Calculations on orthorhombic BaNiO₂ (Cmcm, orthorhombic) with HSE06 hybrid DFT (remark: doubtful: it includes the strain energy of another functional's geometry) yield a ΔHf of -2.03 eV atom⁻¹.

Calculations on tetragonal NbCu₂Zn₃ (P4/mmm, tetragonal) with DFT-LDA (remark: doubtful: it includes the strain energy of another functional's geometry) yield a ΔHf of -0.11 eV atom⁻¹.

With DFT-LDA, we obtain for orthorhombic Nb₅Cr (Cmmm, orthorhombic) (remark: doubtful: it includes the strain energy of another functional's geometry) a ΔHf of 0.09 eV atom⁻¹.

Calculations on monoclinic NiAg₂CuIr₃ (Cm, monoclinic) with HSE06 hybrid DFT yield a ΔHf of 0.43 eV atom⁻¹.

With r2SCAN meta-GGA, we obtain for orthorhombic HfZr₂Co (Cmc2₁, orthorhombic) a ΔHf of -0.15 eV atom⁻¹.

Calculations on a nanosheet of monoclinic HfTaTi₂Se₈ (C2/m, monoclinic) (1 monolayer) with rev-vdW-DF2 yield a ΔHf of -1.02 eV atom⁻¹.

With PET-MAD-S 1.6 (machine-learned potential), we obtain for Sc3PdGa5 (P-62m) a ΔHf of -0.78 eV atom⁻¹.

Calculations on ZnAlNO (Pca21) with DFT-LDA (remark: doubtful: it includes the strain energy of another functional's geometry) yield a ΔHf of -1.77 eV atom⁻¹.